Computed values

r2SCAN+rVV10 gives Sc4Mn5RuSn2 [C2/m, No. 12] (remark: doubtful: it includes the strain energy of another functional's geometry) a mixing enthalpy with respect to P-3m1 Sc2Ru3Sn and P-3m1 Sc2Mn3Sn of -11.80 meV atom⁻¹.
r2SCAN+rVV10 predicts that Sc2MnRu2Sn [C2/m, No. 12] (remark: doubtful: it includes the strain energy of another functional's geometry) has a mixing enthalpy with respect to P-3m1 Sc2Ru3Sn and P-3m1 Sc2Mn3Sn of -58.56 meV atom⁻¹.